compound & space group & system & theory & remark & result \\
\hline
AgCNS & C2/c, no. 15 & +3% uniaxial deformation along [100] & evGW0@r²SCAN & - & theoretical min. direct gap 4.248 eV \\
Na4Y2ScInS8 & C2/m & - & HSE06 & - & theoretical min. direct gap 2.213 eV; orientationally averaged effective hole mass (harmonic average) 0.566 m₀ \\
La4ScGa3O12 & P-1 & - & B1WC & - & theoretical min. direct gap 5.948 eV \\
Sn5S4Se6 & P3m1, no. 156 & - & r²SCAN+D3(BJ) & - & theoretical min. direct gap 1.163 eV \\
LiAg2TaSe4 (lithium silver tantalum selenide) & I-4, no. 82 & -4.5% uniaxial deformation along [100] & SCAN0 & - & theoretical min. direct gap 3.362 eV \\
C3Br5AuClN & P2_1/m, no. 11 & - & HSE06+D3 & doubtful: the cell's symmetry or starting geometry may have kept it from a lower structure & theoretical min. direct gap 3.851 eV \\
GeAsS3 & C2/m & - & HSE06 & - & theoretical min. direct gap 2.441 eV; median energy of optical excitations 4.967 eV \\
GaBiS (gallium bismuth sulfide) & C2/m, no. 12 & +1% equibiaxial strain in (100), other strain components zero & HSE06+D3 & - & theoretical min. direct gap 0.839 eV; energy relative to the unstrained structure 0.803 meV/atom; mean in-plane normal stress in the tension-positive convention 0.563 GPa \\
C20H17N3O3 & P1, no. 1 & pressure: 1 GPa & HSE06+D3(BJ) & doubtful: the cell isn't fully relaxed & theoretical min. direct gap 4.243 eV \\
RbNa2ReO4 & I-4 & - & DD-r²SCANH & - & theoretical min. direct gap 4.680 eV \\
yttrium scandate & Pnma, no. 62 & uniaxial ε_[100] = +1.5%, ε_⊥ = 0 & HSE06 & - & theoretical min. direct gap 6.249 eV; median energy of optical excitations 10.13 eV \\
CsRb2Au3Sb2 (cesium rubidium gold antimonide) & R-3m, no. 166 & - & HSE12 & - & theoretical min. direct gap 1.840 eV; median energy of optical excitations 3.773 eV \\